{"formula": "reaction Hf(N(CH3)2)3(NH3)(Cp)* → Hf(HN(CH3)2)(N(CH3)2)2(NH2)(Cp)* on Hf/N-terminated HfN(100)", "xc": "harmonic transition-state theory on r2SCAN+rVV10//rev-vdW-DF2", "remark": "the same calculation in rev-vdW-DF2 missed its lab check on barriers; a much lower path may exist", "log10 of the rate constant of the forward reaction in s⁻¹ at 200 °C": -5.3, "log10 of the rate constant of the forward reaction in s⁻¹ at 300 °C": -2.1, "log10 of the rate constant of the forward reaction in s⁻¹ at 400 °C": 0.2, "log10(k_rev/s⁻¹) at 300 °C": -9.8}
{"formula": "the reaction CH2CNH* → CH2CN* + H* on Al/Ru-terminated RuAl(110)", "xc": "harmonic transition-state theory on RPBE//rev-vdW-DF2", "log10 of the rate constant of the forward reaction in s⁻¹ at 200 °C": 1.4, "log10 of the rate constant of the forward reaction in s⁻¹ at 300 °C": 3.5, "log10 of the rate constant of the forward reaction in s⁻¹ at 400 °C": 5.0, "log₁₀(k_−1/s⁻¹), reverse step, per site with θ = 1 for each reacting adsorbate, T = 300 °C": 2.6, "log10 of the reactive uptake coefficient per gas-surface collision at T = 300 °C": -1.6}
{"formula": "reaction HCOOH* → HCO* + OH* on Rh(111) precovered with 1.9 (MeCp) per nm²", "case": "A = 1.57 nm²", "xc": "harmonic transition-state theory on optB88-vdW//rev-vdW-DF2", "remark": "the same calculation in rev-vdW-DF2 missed its lab check on clean surfaces' barriers", "log10 of the rate constant of the forward reaction in s⁻¹ at 200 °C": 8.9, "log10 of the rate constant of the forward reaction in s⁻¹ at 300 °C": 9.5, "log10 of the rate constant of the forward reaction in s⁻¹ at 400 °C": 9.9, "log₁₀(k_−1/s⁻¹), reverse step, per site with θ = 1 for each reacting adsorbate, T = 300 °C": 7.9}
{"formula": "dissociation of adsorbed Ti(CH3) into adsorbed Ti(CH2) and H on Si/Ti-terminated C54 TiSi2(131) (a < b < c setting)", "xc": "harmonic transition-state theory on optB88-vdW//rev-vdW-DF2", "remark": "the same calculation in rev-vdW-DF2 missed its lab check on barriers", "log10 of the rate constant of the forward reaction in s⁻¹ at 200 °C": 2.4, "log10 of the rate constant of the forward reaction in s⁻¹ at 300 °C": 4.2, "log10 of the rate constant of the forward reaction in s⁻¹ at 400 °C": 5.4, "log₁₀(k_−1/s⁻¹), reverse step, per site with θ = 1 for each reacting adsorbate, T = 300 °C": 9.3}
{"formula": "loss of one H atom from adsorbed CH2C(C)OH to the Ir(100) surface, leaving CHC(C)OH* and H*", "xc": "harmonic transition-state theory on RPBE//rev-vdW-DF2", "log10 of the rate constant of the forward reaction in s⁻¹ at 200 °C": 7.2, "log10 of the rate constant of the forward reaction in s⁻¹ at 300 °C": 8.1, "log10 of the rate constant of the forward reaction in s⁻¹ at 400 °C": 8.8, "log₁₀(k_−1/s⁻¹), reverse step, per site with θ = 1 for each reacting adsorbate, T = 300 °C": 5.7}
{"formula": "Ti(N(CH3)2)3* → Ti(N(CH3)2)2* + N(CH3)2* on the Si/Ti-terminated Ti5Si3(0001) surface", "xc": "harmonic transition-state theory on rev-vdW-DF2", "remark": "this method missed its lab check on barriers; the program warned about an electronic state", "log10 of the rate constant of the forward reaction in s⁻¹ at 200 °C": 10.0, "log10 of the rate constant of the forward reaction in s⁻¹ at 300 °C": 10.6, "log10 of the rate constant of the forward reaction in s⁻¹ at 400 °C": 11.0, "log₁₀(k_−1/s⁻¹), reverse step, per site with θ = 1 for each reacting adsorbate, T = 300 °C": 6.0}
{"formula": "the reaction Cu(dmap)* → Cu(CH3N(CH3)CH2C(CH3)O)* + H* on Al/Cu-terminated θ-CuAl2(101)", "case": "dmap: 1-dimethylamino-2-propoxide", "xc": "harmonic transition-state theory on optB88-vdW//rev-vdW-DF2", "remark": "the same calculation in rev-vdW-DF2 missed its lab check on barriers; the barrier may be too low, as DFT didn't follow the whole path", "log10 of the rate constant of the forward reaction in s⁻¹ at 200 °C": -2.9, "log10 of the rate constant of the forward reaction in s⁻¹ at 300 °C": 0.0, "log10 of the rate constant of the forward reaction in s⁻¹ at 400 °C": 2.1, "log₁₀(k_−1/s⁻¹), reverse step, per site with θ = 1 for each reacting adsorbate, T = 300 °C": 5.8}
{"formula": "SiCl4* → SiCl3* + Cl* on F-precovered, Si-terminated NbSi2(10-12) (16.3 F/nm²)", "case": "A = 1.53 nm²", "xc": "harmonic transition-state theory on optB88-vdW//rev-vdW-DF2", "remark": "the same calculation in rev-vdW-DF2 missed its lab check on clean surfaces' barriers; the surface itself rearranges; the layer rearranges into a lower form than its reference; the layer has a lower arrangement that the search missed; the barrier may be too high, as the path starts above the reactants' lowest state; counts from the reactant's rearranged layer; the top may be too high, as its layer is in a higher form than the reactant's; may include a further rebuilding of the surface; may be too fast, as any rise to the separated fragments isn't counted", "log10 of the rate constant of the forward reaction in s⁻¹ at 200 °C": -23.1, "log10 of the rate constant of the forward reaction in s⁻¹ at 300 °C": -17.0, "log10 of the rate constant of the forward reaction in s⁻¹ at 400 °C": -12.8}
{"formula": "decomposition of surface-bound CH3CH2OH to surface-bound CH3CH2O and H on Mo(110) with 4.5 coadsorbed N(CH3)2 per nm²", "case": "A = 1.12 nm²", "xc": "harmonic transition-state theory on RPBE//rev-vdW-DF2", "remark": "the layer rearranges into a higher form than its reference, and a lower one may exist; the reactant is unbound in this method, so this means little", "log10 of the rate constant of the forward reaction in s⁻¹ at 200 °C": 6.8, "log10 of the rate constant of the forward reaction in s⁻¹ at 300 °C": 7.7, "log10 of the rate constant of the forward reaction in s⁻¹ at 400 °C": 8.4}
{"formula": "reaction Ru(EtCp)(dmpd)* + O* → Ru(dmpd)* + cyclo[C(CH2CH3)(O)CHCHCHCH]* on Ru(10-15) precovered with 5.9 O per nm²", "case": "1.69 nm² cell, dmpd: 2,4-dimethylpentadienyl", "xc": "harmonic transition-state theory on rev-vdW-DF2", "remark": "this method missed its lab check on clean surfaces' barriers; the layer rearranges into a higher form than its reference, and a lower one may exist; the barrier may be far too high, as the path may not begin at the reactant's lowest pose; the search may have missed a lower arrangement of the layer; the barrier may be too low, as DFT didn't follow the whole path; DFT didn't follow the whole path; the saddle is mainly another motion than the bond's breaking; may be too fast, as any rise to the separated fragments isn't counted", "log10 k_fwd (s⁻¹ per site, unit coverages) at 200 °C": -23.8, "log10 k_fwd (s⁻¹ per site, unit coverages) at 300 °C": -17.5, "log10 k_fwd (s⁻¹ per site, unit coverages) at 400 °C": -13.0}
{"formula": "H elimination from adsorbed SiH3CH3 to adsorbed SiH2CH3 on Si-terminated CoSi2(111) carrying 4.0 Cp/nm²", "case": "A = 1.49 nm²", "xc": "harmonic transition-state theory on RPBE//rev-vdW-DF2", "remark": "the layer has a lower arrangement that the search missed; the barrier may be too high, as the path starts above the reactants' lowest state; the saddle is mainly another motion than the bond's breaking; the reactant is unbound in this method, so this means little", "log10 of the rate constant of the forward reaction in s⁻¹ at 200 °C": -8.5, "log10 of the rate constant of the forward reaction in s⁻¹ at 300 °C": -5.1, "log10 of the rate constant of the forward reaction in s⁻¹ at 400 °C": -2.7}
{"formula": "reaction Zr(CH3O)(MeCp)2(CH3)* → Zr(CH3O)(MeCp)(CH3)* + (MeCp)* on Al-terminated D023-ZrAl3(110)", "xc": "harmonic transition-state theory on RPBE//rev-vdW-DF2", "remark": "the saddle is mainly another motion than the bond's breaking; the reactant is unbound in this method, so this means little", "log10 of the rate constant of the forward reaction in s⁻¹ at 200 °C": 1.2, "log10 of the rate constant of the forward reaction in s⁻¹ at 300 °C": 3.3, "log10 of the rate constant of the forward reaction in s⁻¹ at 400 °C": 4.8}